First-principles data

At the GGA-PBEsol level, Nb3W2Mo2 (space group Fmm2) (+1.5% biaxial strain in the (001) plane) shows a DOS near EF (about ±0.2 eV) of 0.645 states/eV per atom, an energy relative to the unstrained structure of 6.815 meV atom⁻¹ and a ⟨σ∥⟩ (tension positive) of 4.890 GPa.
At the RPBE+D3 level, intermetallic Na2InSn (space group P6_3/mmc) shows a DOS near EF (about ±0.2 eV) of 0.515 states/eV per atom.
At the GGA-PBEsol level, Al2ZnCGe (space group P3m1) (under an applied pressure of 4 GPa) shows a DOS near EF (about ±0.2 eV) of 0.376 states/eV per atom.
According to GGA-PBEsol, SnSi4Ge5 (space group R3m) (under uniaxial strain of -0.8% in the [0001] direction) has a DOS near EF (about ±0.2 eV) of 0.065 states/eV per atom, an energy relative to the unstrained structure of 0.673 meV atom⁻¹ and a tension-positive uniaxial stress of -1.146 GPa.
At the GGA-PBEsol level, the zirconium tantalum titanium silicide Zr2TaTiSi4 (space group Pm) (under uniaxial strain of +3% in the [100] direction) shows a DOS near EF (about ±0.2 eV) of 0.419 states/eV per atom, an energy relative to the unstrained structure of 11.85 meV atom⁻¹ and a tension-positive uniaxial stress of 7.668 GPa.
According to r²SCAN+rVV10, SbB3N4 (space group P-6m2) has a DOS near EF (about ±0.2 eV) of 0.281 states/eV per atom.
According to r²SCAN+rVV10, the ruthenium silicide RuSi2 (space group Fm-3m) has a DOS near EF (about ±0.2 eV) of 0.688 states/eV per atom and a Fermi velocity averaged over the Fermi surface of 6.140 10⁵ m/s.
According to optB88-vdW, Al4P3 (space group R-3m) (remark: doubtful) has a DOS near EF (about ±0.2 eV) of 0.196 states/eV per atom.
At the GGA-PBE level, AlZrGeN (space group P-6m2) (at 1.5 GPa) shows a DOS near EF (about ±0.2 eV) of 0.303 states/eV per atom.
According to GGA-PBEsol, titanium nitride has a DOS near EF (about ±0.2 eV) of 0.405 states/eV per atom and a Fermi velocity averaged over the Fermi surface of 7.284 10⁵ m/s.
According to GGA-PBEsol, the zirconium iron telluride Zr6FeTe2 (space group P-62m) (under uniaxial strain of -1.5% in the [1-100] direction) has a DOS near EF (about ±0.2 eV) of 0.869 states/eV per atom and an energy relative to the unstrained structure of 2.400 meV atom⁻¹.
At the rev-vdW-DF2 level, the palladium aluminum lead iodide Pd3AlPb2I2 (space group Imm2) shows a DOS near EF (about ±0.2 eV) of 0.331 states/eV per atom.